Calculated properties

When Sb on the Te site (next to 1 Hg and 3 Zn) in HgSeTe₃Zn₃ [P3m1, no. 156] (1/12 substitution) is calculated with N12, the substitution energy is 1.15 eV.

When In₂PtSc [C2/m, no. 12] is calculated with HISS, the density of states within about 0.4 eV of the Fermi energy is 0.417 states/eV per atom.

When AuCo₇Fe₂Ti₂ [Pm, no. 6] (far configuration) is calculated with r2SCAN (remark: doubtful), the minimum Au–Au separation is 4.647 angstrom.

We ran optB86b-vdW on Al on the In site in InN₃Sc₂ [Pmmm, no. 47] (1/4 substitution) (remark: doubtful: it includes the strain energy of another functional's geometry) and found that its substitution energy is -2.76 eV.

We ran HSE06 on Sc2Mn2SiGe [Pmn21] (remark: not the ground state) and found that its mean atomic volume is 17.8 Å³/atom.

When Ni on the Co site in CoSi₄ [I4/mmm, no. 139] (1/5 substitution) is calculated with N12, the density of states within about 0.4 eV of the Fermi energy is 0.286 states/eV per atom.

We ran r2SCAN on Zn on the Co site in epsilon-tricobalt nitride (1/18 substitution) and found that its density of states within about 0.4 eV of the Fermi energy is 0.818 states/eV per atom, its spin polarization near the Fermi level is -56.84 %, its total magnetic moment per cell is 19.95 μ_B and its maximum atom-resolved spin moment is 1.399 μ_B.

We ran r2SCAN on a (100)-oriented As₂CaY₂ surface [P4/mbm, no. 127] (3.9 Å thin film) and found that its work function Φ is 3.19 eV.

We ran r2SCAN on a (0001)-oriented slab of Fe₇Ni₂ (approx. thickness: 7 Å, orientation: {111} (parent cubic basis), substitution: Ru for outermost Fe) (remark: doubtful) and found that its work function Φ is 4.09 eV.

When OPtTi₃ [I4/mcm, no. 140] is calculated with BLYP, the density of states within about 0.4 eV of the Fermi energy is 0.989 states/eV per atom.

We ran PBEsol+D3 on a (001)-oriented stannic oxide surface [Pnma, no. 62] (16.9 Å thin film) and found that its calculated bandgap is 1.56 eV. As measured, bulk SnO2 (rutile, P42/mnm) has a band gap of 3.7 eV (0 K).

We ran vdW-DF-C09 on a (110)-oriented CaIrP surface [I4₁md, no. 109] (11.7 Å thin film) (remark: doubtful: it includes the strain energy of another functional's geometry) and found that its surface energy σ is 1.57 J/m^2.

When a (100)-oriented AuLa₂Rh₂ surface [P4/mbm, no. 127] (3.7 Å thin film) is calculated with PBEsol, the density of states within about 0.2 eV of the Fermi energy is 0.662 states/eV per atom.

When a (112̄0)-oriented CoCuRu₂ surface [P6̄m2, no. 187] (3.9 Å thin film) is calculated with PET-OMat-S (machine-learned potential), the surface energy σ is 2.46 J/m^2.

When the (0001) surface of Pt3Te8 [R-3] (3.6 Å film) is calculated with r²SCAN+SOC (remark: doubtful: the gap is so narrow that the bands may be crossed or inverted), the calculated direct band gap is 0.063 eV.

We ran BLYP on a (110)-oriented Ir₃MgV₂ surface [P4/mmm, no. 123] (9.9 Å thin film) and found that its work function Φ is 3.92 eV.

We ran r2SCAN on Fr₂Se₃ [Cc, no. 9] and found that its cell length a is 8.134 angstrom, its b lattice parameter is 11.91 angstrom and its unit cell dimension c is 8.500 angstrom.

We ran r2SCAN on a (010)-oriented Ag₂FeLa₅ surface [Pbam, no. 55] (12.2 Å thin film) and found that its work function Φ is 3.04 eV.

When the (11-20) surface of La2Y3 [R-3m] (3.6 Å film) is calculated with PBEsol (remark: doubtful: the cells may differ in a second way, such as a distortion that only some of them made, so their differences needn't come from the stated change), the density of states within about 0.2 eV of the Fermi energy is 2.834 states/eV per atom.

When Sb on the Ti site in δ′-dititanium nitride (1/20 substitution) is calculated with mBEEF (remark: doubtful: it includes the strain energy of another functional's geometry), the substitution energy is 4.21 eV.

We ran HSE06 on chalcopyrite-type CuN₂P and found that its calculated widest gap in the density of states around E_F is 3.289 eV and its calculated HOMO-LUMO gap is 3.289 eV.

When As on the S site in Cd₂HgS₂Se [I4̄m2, no. 119] (1/10 substitution) is calculated with PBEsol (remark: doubtful), the total magnetic moment per cell is 0.243 μ_B and the maximum atom-resolved spin moment is 0.040 μ_B.

We ran PBEsol on a (010)-oriented B₂Ir₂Y surface [Fddd, no. 70] (6.9 Å thin film) and found that its surface energy σ is 2.15 J/m^2.

When Ag on the Al site in AlNbRu₂ [Fm3̄m, no. 225] (1/8 substitution) is calculated with SCAN (remark: doubtful: it includes the strain energy of another functional's geometry), the substitution energy is 3.88 eV.